Simulation summary

When Cd6SSe4Te [P3m1] is calculated with r2SCAN+rVV10, the conduction-band effective mass is 0.10 m_e.
When cubic CaHfIrAl [No. 216] is calculated with HSE03, the mean atomic volume is 18 Å³ per atom.